Computed values

| formula | space group | system | method | remark | result |
|---|---|---|---|---|---|
| HfAg₂Ba₂Se₅ | C2/m | n-type carriers | HSE06 with spin–orbit coupling | - | thermoelectric power (TEP) at 900 K with doping of 1e+18 per cubic centimetre -508 uV/K; thermoelectric power (TEP) at 900 K with doping of 1e+19 per cubic centimetre -390 uV/K; thermoelectric power (TEP) at 900 K with doping of 1e+20 per cubic centimetre -200 uV/K; thermoelectric power (TEP) at 900 K with doping of 1e+21 per cubic centimetre -44 uV/K |
| clinopyroxene CoGeO₃ | - | - | r2SCAN+U | - | average phonon frequency of the Co atoms 206 cm⁻¹; average phonon frequency of the Ge atoms 295 cm⁻¹; average phonon frequency of the O atoms 476 cm⁻¹ |
| CrO₂H | R3m | - | r2SCAN+U+rVV10 and HSE06 | - | largest longitudinal component of the piezoelectric stress tensor in any direction 4.08 C/m²; longitudinal piezoelectric d constant maximised over direction 16.9 pC/N; highest shear-mode piezoelectric charge coefficient 11.4 pC/N; hydrostatic piezoelectric strain coefficient (magnitude) 18.8 pC/N; maximum longitudinal piezoelectric voltage coefficient 99.5 mV m/N; largest squared electromechanical coupling coefficient for thickness vibration 41.8 % |
| ZnKP | P6₃/mmc | 300 K | r²SCAN | - | frequency at 50% cumulative lattice thermal conductivity for 100 nm grains 88 cm⁻¹; frequency at 90% cumulative lattice thermal conductivity for 100 nm grains 164 cm⁻¹ |
| FeSr₂O₃ | Immm | - | r2SCAN+U and HSE06 | - | wavenumber ν̃ of the most intense IR line 327 cm⁻¹; highest infrared intensity among the vibrational modes 1052 km/mol; IR intensity summed over all modes 3670 km/mol; highest polar LO phonon frequency 658 cm⁻¹ |
| CaLuO₄B | Pnma | - | r²SCAN | - | vibrational free energy F_vib at T = 50 K 83 meV atom⁻¹; vibrational free energy F_vib at T = 100 K 81 meV atom⁻¹; vibrational free energy F_vib at T = 200 K 73 meV atom⁻¹; vibrational free energy F_vib at T = 298 K 57 meV atom⁻¹; vibrational free energy F_vib at T = 600 K -23 meV atom⁻¹; vibrational free energy F_vib at T = 1000 K -182 meV atom⁻¹ |
| InAgSiSe₄ | I4̄ | - | r2SCAN+rVV10 | - | mean on-site interatomic force constant (IFC) for Ag 49 N/m; mean on-site interatomic force constant (IFC) for In 134 N/m; mean on-site interatomic force constant (IFC) for Si 239 N/m; mean on-site interatomic force constant (IFC) for Se 133 N/m |
| wolframite-type NbGaO₄ | - | - | r²SCAN | - | enthalpy of formation -2.57 eV/atom |
| Co₂₁Ge₂B₆ | Fm3̄m | 600 K | r²SCAN | - | 50% quantile of the κL-weighted phonon frequency distribution 70 cm⁻¹; 90% quantile of the κL-weighted phonon frequency distribution 200 cm⁻¹ |
| MnY₃O₆ | Cmc2₁ | 300 K | r2SCAN+U | - | median mean free path of heat-carrying phonons 35 nm; median speed of heat-carrying phonons 3.3 km s⁻¹; median τ of heat-carrying phonons 9.9 ps |
| NbAgS₃ | Cmcm | - | HSE06 with spin–orbit coupling | - | intrinsic thermopower at 300 K 76 uV/K; intrinsic thermopower at 600 K 54 uV/K; intrinsic thermopower at 900 K 49 uV/K |
| ZrMnLa₂S₆ | P2₁/c | - | r²SCAN | - | rms displacement of La along the a axis at 298 K 0.109 angstrom; root-mean-square displacement of lanthanum atoms along b at 298 K 0.087 angstrom; root-mean-square displacement of lanthanum along the c axis at 298 K 0.106 angstrom; rms displacement of Mn along the a axis at 298 K 0.114 angstrom; root-mean-square displacement of manganese atoms along b at 298 K 0.112 angstrom; root-mean-square displacement of manganese along the c axis at 298 K 0.103 angstrom |
| TeSe₂O₆ | P2₁/c | - | r²SCAN | has imaginary modes | ε∞ 4.75; optical index n 2.18; birefringence 0.275; R (below Eg) 0.137; αe 19.6 Å³ per formula unit; highest polar LO phonon frequency 809 cm⁻¹ |
| Sn₂MgO₃ | Pnma | - | r²SCAN | - | specific heat at constant volume at 298 K 0.397 J g⁻¹ K⁻¹ |
| Ga₄HgAs₄Se | R3m | 300 K | r2SCAN+rVV10 | - | lattice thermal conductivity 3.6 W m-1 K-1; lattice contribution to thermal conductivity in the isotopically pure limit 3.7 W m-1 K-1; lattice thermal conductivity at a grain size of 100 nm 3.1 W m-1 K-1; lattice contribution to the thermal diffusivity 2.2 mm²/s; volumetric heat capacity at constant volume 1.65 MJ/(m³ K); heat-capacity-weighted anharmonic linewidth (% of frequency) 3.3 |
| Au₆Cs₄S₅ | P31m | - | r2SCAN+rVV10 and r2SCAN | - | largest longitudinal component of the piezoelectric stress tensor in any direction 0.09 C/m²; longitudinal piezoelectric d constant maximised over direction 3.3 pC/N; highest shear-mode piezoelectric charge coefficient 6.5 pC/N; hydrostatic piezoelectric strain coefficient (magnitude) 4.4 pC/N; maximum longitudinal piezoelectric voltage coefficient 50.6 mV m/N; largest squared electromechanical coupling coefficient for thickness vibration 0.5 % |